Q: What does GGA-PBEsol give for Ta5CO4 [R-3m] (at 3 GPa)?
A: The D(E) averaged from about 0.2 eV below to about 0.2 eV above E_F is 0.427 states/eV per atom.